Simulation summary

A neutral vacancy on the silicon sublattice (V$_{Si}$) in rhombohedral Ge$_{7}$Si [R3m, No. 160] (32-atom cell, Si-rich growth conditions) was studied in PBE (remark: doubtful), where its E$_{form}$ equals 1.98 eV.
Within r²SCAN, a neutral vacancy on the tellurium sublattice (V$_{Te}$) in rock-salt SrTe [Fm-3m, No. 225] (32-atom cell, Te-rich growth conditions) is found to have an E$_{form}$ of 4.67 eV.
Within MACE-MPA-0 (machine-learned potential), a neutral vacancy on the titanium sublattice (V$_{Ti}$) in tetragonal TiZrN$_{2}$ [P4/mmm, No. 123] (32-atom supercell, referenced to the pure elements) is found to have an E$_{form}$ of 2.52 eV.
Within PET-OMat-S (machine-learned potential), a neutral vacancy on the germanium sublattice (V$_{Ge}$) (next to 1 Ge and 3 Sn) in trigonal SnGe$_{3}$ [P3m1, No. 156] (36-atom cell, Ge-rich growth conditions) is found to have an E$_{form}$ of 1.42 eV.
Within r²SCAN, a neutral vacancy on the sodium sublattice (V$_{Na}$) in cubic KNaSbNbO$_{6}$ [F-43m, No. 216] (40-atom supercell, referenced to the pure elements) is found to have an E$_{form}$ of 4.58 eV.
A neutral vacancy on the nitrogen sublattice (V$_{N}$) (next to 4 Hf and 2 Zr) in tetragonal Hf$_{4}$ZrN$_{5}$ [I4/m, No. 87] (30-atom supercell, referenced to the pure elements) was studied in r2SCAN+rVV10 (remark: doubtful: it includes the strain energy of another functional's geometry), where its E$_{form}$ equals 3.73 eV.
Neutral hydrogen at an interstitial site (H$_{i}$) in gahnite (ZnAl$_{2}$O$_{4}$) (28-atom supercell, referenced to the pure elements) was studied in PBE, where its E$_{form}$ equals 2.93 eV.
A neutral sulfur-on-copper antisite (S$_{Cu}$) in tetragonal SrCu$_{2}$S$_{2}$ [I4/mmm, No. 139] (45-atom supercell, referenced to the pure elements) was studied in r²SCAN (remark: doubtful: it includes the strain energy of another functional's geometry), where its E$_{form}$ equals 2.22 eV.
Within PBE+D4, a neutral Ga-on-Te antisite (next to 3 In) in InGaTe2 [P-6m2] (32-atom cell, from the pure elements) (remark: doubtful: it includes the strain energy of another functional's geometry) is found to have an E$_{form}$ of 2.00 eV.
A neutral Sn vacancy (site 2 of 2) in Sn3GeO8 [Immm] (24-atom cell, from the pure elements) was studied in MACE-MPA-0 (machine-learned potential), where its E$_{form}$ equals 11.34 eV.
Within PET-OMAD-S (machine-learned potential), a neutral osmium-on-aluminum antisite (Os$_{Al}$) (site 5 of 7) in triclinic Al$_{13}$Os$_{4}$ [P-1, No. 2] (34-atom cell, Os-rich growth conditions) is found to have an E$_{form}$ of 0.73 eV.
A neutral vacancy on the zinc sublattice (V$_{Zn}$) (site 2 of 4) in trigonal MgZn$_{2}$O$_{3}$ [P3m1, No. 156] (36-atom supercell, referenced to the pure elements) was studied in vdW-DF-cx (remark: doubtful: it includes the strain energy of another functional's geometry), where its E$_{form}$ equals 6.23 eV.
Within PET-OMat-S (machine-learned potential), a neutral vacancy on the molybdenum sublattice (V$_{Mo}$) (site 2 of 4) in trigonal MoSTe [P3m1, No. 156] (36-atom supercell, referenced to the pure elements) (remark: doubtful: it includes the strain energy of another functional's geometry) is found to have an E$_{form}$ of 3.59 eV.
A neutral vacancy on the antimony sublattice (V$_{Sb}$) (next to 1 Se and 5 Te) in a sheet of Sb$_{4}$SeTe$_{5}$ (20-atom supercell, referenced to the pure elements) was studied in PET-OMAD-S (machine-learned potential), where its E$_{form}$ equals 1.31 eV.
A neutral vacancy on the magnesium sublattice (V$_{Mg}$) (12-fold site) in C14 CaMg$_{2}$ (36-atom cell, Mg-rich growth conditions) was studied in PET-OMat-S (machine-learned potential), where its E$_{form}$ equals 0.83 eV.
Within PBE, a neutral Zn vacancy in CdZnTe2 [R3m] (28-atom cell, from the pure elements) is found to have an E$_{form}$ of 2.36 eV.